Calculations on ZrNBr (#166) with r2SCAN+rVV10 yield an electron density of states mass of 2.8 m_e, an effective density of conduction states at 300 K of 1.2e+20 per cm³, a distance to the next conduction band of 1.12 eV, a hole mass of 1.0 m_e, a hole density of states mass of 1.1 m_e and an effective density of valence states at 300 K of 3.1e+19 per cm³.

With r2SCAN, we obtain for TiRhPdCu (#47) an interband ε2 (3 eV) of 21 and an interband ε2 (5 eV) of 6.8.

With r2SCAN, we obtain for Pd4Au5Zn (P4/mmm) a reflectance (450 nm) of 55 %, a reflectance (550 nm) of 59 %, a reflectance (633 nm) of 65 % and a reflectance (650 nm) of 66 %.

Calculations on CoTi2S4 (Fd-3m) with r2SCAN yield a volume of 18.1 Å³/atom.